Computed values

In at the Σ13 (431)[-111] symmetric tilt grain boundary in bcc Mo, substituting for Mo 2.3 Å from the boundary plane, one solute atom per 1.01 nm²
functional: DFT-r2SCAN
remark: this method missed its lab check
segregation energy from a substitutional site in bulk Mo (negative if bound): -0.18 eV